First-principles data

Task: estimate the HSE06 hybrid DFT result for Cd substituting for Si in SiO2 (I-42d) (1 in 16) (remark: doubtful: it includes the strain energy of another functional's geometry).
Answer: substitution energy 12.06 eV

Task: estimate the vdW-DF2 result for substitutional iron (Fe_Pt) in fcc Pt (1 in 27) (remark: doubtful).
Answer: substitution energy -0.79 eV

Q: What does r2SCAN meta-GGA give for an aluminum substitutional on tantalum (Al_Ta) in L12 TaCo3 (#221) (1 in 8)?
A: The substitution energy is 0.42 eV.

Task: estimate the r²SCAN+SOC result for a copper substitutional on magnesium (Cu_Mg) in MgZn2S2Te (#44) (1 in 5) (remark: doubtful: it includes the strain energy of another functional's geometry).
Answer: substitution energy 2.29 eV

Task: estimate the r2SCAN meta-GGA result for Cd substituting for W in δ-WN (P-6m2) (1 in 18).
Answer: substitution energy 0.40 eV

Task: estimate the HSE06 hybrid DFT result for an iridium substitutional on silicon (Ir_Si) in orthorhombic SiS2 (1 in 16) (remark: doubtful: it includes the strain energy of another functional's geometry).
Answer: substitution energy 3.31 eV

Q: What does r2SCAN meta-GGA give for a radium substitutional on potassium (Ra_K) in KTaO3 (#221) (1 in 8) (remark: doubtful)?
A: The substitution energy is -1.07 eV.

Q: What does r2SCAN meta-GGA give for a phosphorus substitutional on arsenic (P_As) (site 2 of 4) in Al3B3As4Sb2 (#156) (1 in 12)?
A: The substitution energy is 0.07 eV.

Task: estimate the HSE06 hybrid DFT result for an indium substitutional on lead (In_Pb) (site 1 of 4) in Pb7Se5Te2 (#12) (1 in 21) (remark: doubtful: it includes the strain energy of another functional's geometry).
Answer: substitution energy 0.76 eV

Task: estimate the DFT (PBEsol) result for a phosphorus substitutional on tellurium (P_Te) in ScPd5Te (#123) (1 in 4).
Answer: substitution energy -0.63 eV

Task: estimate the HSE06 hybrid DFT result for a germanium substitutional on carbon (Ge_C) (next to 4 W) in W2TiSiC4 (#156) (1 in 16).
Answer: substitution energy 1.76 eV

Task: estimate the PET-OMat-S+D3(BJ) (machine-learned potential) result for a gold substitutional on silver (Au_Ag) (site 2 of 2) in Ag3PSe4 (#31) (1 in 12).
Answer: substitution energy 0.28 eV

Q: What does PET-OMat-S+D3(BJ) (machine-learned potential) give for a bismuth substitutional on cadmium (Bi_Cd) in PbCdI4 (#12) (1 in 6)?
A: The substitution energy is 0.73 eV.

Q: What does r2SCAN meta-GGA give for a hafnium substitutional on zirconium (Hf_Zr) (8-fold site) in Zr5Pb3 (#193) (1 in 20)?
A: The substitution energy is 0.38 eV.

Task: estimate the DFT (PBEsol) result for an antimony substitutional on phosphorus (Sb_P) in BSi2P (#122) (1 in 16).
Answer: substitution energy 1.84 eV

Q: What does HSE06 hybrid DFT give for a magnesium substitutional on cadmium (Mg_Cd) in stannite-type Cu2CdGeTe4 (1 in 4) (remark: doubtful: it includes the strain energy of another functional's geometry)?
A: The substitution energy is -0.80 eV.

Q: What does PET-MAD-S 1.6 (machine-learned potential) give for a lead substitutional on antimony (Pb_Sb) (next to 1 Au, 2 Pd and 1 Sb) in Pd3AuSb8 (#148) (1 in 16)?
A: The substitution energy is 0.18 eV.

Task: estimate the HSE06 hybrid DFT result for a gallium substitutional on indium (Ga_In) (6-fold site) in CaMnIn4Se8 (#160) (1 in 8) (remark: doubtful: it includes the strain energy of another functional's geometry).
Answer: substitution energy 0.40 eV

Q: What does r²SCAN+rVV10 give for a lead substitutional on arsenic (Pb_As) in HfTiAsP (#164) (1 in 8)?
A: The substitution energy is 2.54 eV.

Task: estimate the PET-OMat-S (machine-learned potential) result for a tin substitutional on aluminum (Sn_Al) in CoGa4Al (#140) (1 in 4).
Answer: substitution energy 0.98 eV

Q: What does MS0 give for an aluminum substitutional on silicon (Al_Si) (site 3 of 6) in GeSi3 (#156) (1 in 24) (remark: doubtful: it includes the strain energy of another functional's geometry)?
A: The substitution energy is 0.86 eV.

Q: What does r2SCAN meta-GGA give for a tantalum substitutional on tungsten (Ta_W) in MgWRh2 (#123) (1 in 8)?
A: The substitution energy is -1.08 eV.

Task: estimate the DFT-LDA result for a molybdenum substitutional on titanium (Mo_Ti) in LaTiAlGe2 (#119) (1 in 5) (remark: doubtful: it includes the strain energy of another functional's geometry).
Answer: substitution energy 1.22 eV

Task: estimate the r²SCAN+rVV10 result for substitutional cobalt (Co_Ge) in 2H-Ge (1 in 48) (remark: doubtful).
Answer: substitution energy 1.71 eV